Computed values

β-Si3N4(0001) with 6.0 NH2 and 6.0 NH per nm², etch step (*N)2(*NH)Si(SH) + HCl(g) → (*N)2(*NH)SiCl + H2S(g) (HCl replacing SH), 1.50 nm² cell | r²SCAN+rVV10 | E_HOMO (slab, before reaction, vs. vacuum): -4.55 eV | vacuum-aligned LUMO level of the starting slab: -0.64 eV | highest occupied energy level of the slab relative to vacuum after the reaction step and removal of any gaseous product: -4.51 eV | vacuum-referenced energy of the slab's lowest unoccupied state after reaction and desorption of any volatile product: -0.60 eV
α-cristobalite SiO2(101) at a hydroxyl coverage of 4.9 nm⁻² (one OH per silanol Si), reaction O-Si(SiCl3)(OH)2* + H2O → O-Si(OH)3* + SiHCl3 (co-reactant's ligand exchange; following O-H* + Si2Cl6 → O-Si(SiCl3)Cl2* + HCl and then O-Si(SiCl3)Cl2* + H2O → O-Si(SiCl3)Cl(OH)* + HCl and then O-Si(SiCl3)Cl(OH)* + H2O → O-Si(SiCl3)(OH)2* + HCl; the grafted Si is bonded to one O of the surface; SiCl3 = trichlorosilyl), 1.63 nm² supercell | r²SCAN+rVV10 | pre-reaction HOMO level of the slab relative to E_vac: -7.78 eV | E_LUMO − E_vac of the slab before reaction: -1.67 eV | μ_z(TS) − μ_z(initial surface) per cell with z pointing out of the surface: -0.47 e Å | Hirshfeld partial charge of the reacting O at the TS: -0.14 e
slab of AlN(10-10) with one OH adsorbed at each top-layer Al site and one H at each top-layer N site, etch step *NH + HCl(g) → Cl (held as an anion, near the surface but with no covalent bond to it) + *NH-H (HCl splitting its H-Cl bond), 0.93 nm² surface cell | r²SCAN+rVV10 (remark: the surface is metastable, as it has a lower form) | E_HOMO (slab, before reaction, vs. vacuum): -6.95 eV | vacuum-aligned LUMO level of the starting slab: -1.85 eV